First-principles data

C18H36La2O18S6(1 -1 1) surface (P-1), top layer HO (out of CH3O2S), then 2 H, C, CH, O, HOS, CO, CH2OS (out of CH3O2S) and H, from the bulk band edges / r2SCAN+rVV10 / CBM depth below vacuum 1.83 eV
BaS3V(0 1 0) surface (Cmc21), top layer S, then Ba, from the bulk band edges / HSE / CBM depth below vacuum 2.92 eV
CrBr2 (C2/m), (20-1) surface, ending in Br over Cr, from the bulk band edges / r2SCAN+U+rVV10 / valence band maximum below the vacuum level 5.79 eV
luzonite-type As4GaIn3 (P-43m), Mg_In center / r2SCAN+rVV10 with HSE06 band edges / ε(-/0) − Ev 0.03 eV / Ec − ε(-/0) 0.55 eV
HfNi2Si2(0 0 1) surface (I4/mmm), top layer Hf, then Si and, on the other side, top layer Si, then 2 Ni / r²SCAN / average surface energy 2.28 J m⁻² / average tensile surface stress (τ11 + τ22)/2 -0.6 N/m
AuInS (P21/c), F on S's site, in the growth that favours it most / r2SCAN with HSE06 band edges / formation energy ΔEf with the Fermi level at the center of the bandgap 0.81 eV
Ag3BiO3 (I41), Sr_Ag center, 8b (0.03, 0.59, 0.12), μi set by the competing phases the host would decompose into / r2SCAN with HSE06 band edges (remark: further charges may be stable) / ΔEf(q = +1) with the Fermi energy at the VBM 0.37 eV / ΔEf(q = -1) with the Fermi energy at the VBM 4.48 eV
CsCl-type RhIn (Pm-3m), (111) surface, ending in In over Rh / r²SCAN / workfunction 4.37 eV
α-quartz O2Si (P3221), As_Si-As_Si / r²SCAN / binding energy for As_Si^{•} + As_Si^{•} -> (As_Si-As_Si)^{••} (positive means attraction) -1.09 eV
Pa3Rh3Sb4 (I-43d), N_Sb center, under the most favorable growth conditions for the defect / r2SCAN with HSE06 band edges / formation energy ΔEf with the Fermi level at the center of the bandgap 3.49 eV
Mg2O8Ti3 (P63mc), Mg_i center, under the most favorable growth conditions for the defect / r2SCAN with HSE06 band edges (remark: further charges may be stable) / ΔEf(q = +2) with the Fermi energy at the VBM -6.79 eV
HfS2 (R-3m), Sc on Hf's site / HSE / ε(-/0) − Ev 0.03 eV / Ec − ε(-/0) 1.75 eV
monoclinic O2Zr, La_Zr-La_Zr / PBE0 (remark: the host may rearrange around La_Zr–La_Zr(+2); the host may rearrange around La_Zr(+1)) / binding energy for La_Zr^{•} + La_Zr^{•} -> (La_Zr-La_Zr)^{••} (positive means attraction) 0.74 eV
HgMgS4Zn2 (I-42m), N_S center, under the most favorable growth conditions for the defect / r2SCAN with HSE06 band edges (remark: further charges may be stable) / formation energy ΔEf with the Fermi level at the center of the bandgap 3.46 eV
Ag2O8PdS2(0 1 1) surface (P-1), top layer Ag, then O, from the bulk band edges / r²SCAN / CBM depth below vacuum 4.42 eV
Si-I, O_i-C_Si / HSE / binding energy for EF at the VBM (positive means attraction) 0.56 eV / binding energy for EF at midgap (positive means attraction) 0.56 eV / binding energy for EF at the CBM (positive means attraction) 0.56 eV / binding energy for neutral defects (positive means attraction) 0.56 eV